Calculated properties

ordered Ge₀.₇₅Si₀.₂₅ (P6₃mc) by r²SCAN -> min. optical phonon freq. at Γ (imag. as negative) 55.04 cm^-1